Simulation summary

When In3Al2B3P8 [P222] (+1% biaxial strain in the (010) plane) is calculated with PET-OMAD-S+D3(BJ) (machine-learned potential), the strain energy is 1.606 meV per atom and the mean in-plane stress σ_∥ (positive = tensile) is 1.406 GPa. When Mg2MoInO6 [R3] (+2% biaxial strain in the (0001) plane) is calculated with MACE-MPA-0 (machine-learned potential), the strain energy is 7.898 meV per atom and the mean in-plane stress σ_∥ (positive = tensile) is 5.380 GPa. We ran PBEsol on Sc4Pt3Zn [P4/mmm] (+1.6% biaxial strain in the (001) plane, other dimensions held) (remark: doubtful) and found that its strain energy is 7.566 meV per atom. When CrRu2Ir6 [C2/m] (+1.6% biaxial strain in the (001) plane) is calculated with MACE-MPA-0 (machine-learned potential), the strain energy is 15.88 meV per atom and the mean in-plane stress σ_∥ (positive = tensile) is 10.81 GPa. We ran SevenNet-0 (machine-learned potential) on cubic TlY3 [Pm-3m, cubic] (+0.75% isotropic strain within the (111) plane) and found that its strain energy is 0.460 meV per atom and its mean in-plane stress σ_∥ (positive = tensile) is 0.336 GPa. We ran PBEsol on ZnRhSi2 [P4/nmm] (+4.5% uniaxial strain along [010]) (remark: doubtful) and found that its strain energy is 7.519 meV per atom. When orthorhombic Li2SiO3 [Cmc21, orthorhombic] (+2.4% uniaxial deformation along [010]) is calculated with PBEsol, the strain energy is 1.687 meV per atom and the stress along the uniaxial loading direction (positive for tension) is 2.595 GPa. We ran PET-OMat-S (machine-learned potential) on tetragonal Zn2Ni9Fe [P4/mmm, tetragonal] (-3% isotropic strain within the (001) plane) and found that its strain energy is 14.55 meV per atom and its mean in-plane stress σ_∥ (positive = tensile) is -7.428 GPa. When orthorhombic Ba2HgSbBi [Cmc21, orthorhombic] (+0.75% isotropic strain within the (001) plane) is calculated with PBEsol, the strain energy is 0.649 meV per atom and the mean in-plane stress σ_∥ (positive = tensile) is 0.394 GPa. We ran MACE-MPA-0 (machine-learned potential) on monoclinic AuKPSe3 [C2/m, monoclinic] (-1.2% uniaxial deformation along [100]) and found that its strain energy is 0.252 meV per atom and its stress along the uniaxial loading direction (positive for tension) is -0.240 GPa. We ran PET-MAD-S 1.6 (machine-learned potential) on B19 RhMo (+1.2% uniaxial deformation along [100]) and found that its strain energy is 2.456 meV per atom and its stress along the uniaxial loading direction (positive for tension) is 4.523 GPa. When Nb12WO33 [C2] (-0.5% biaxial strain in the (100) plane) is calculated with PBEsol, the strain energy is 0.729 meV per atom and the mean in-plane stress σ_∥ (positive = tensile) is -1.272 GPa.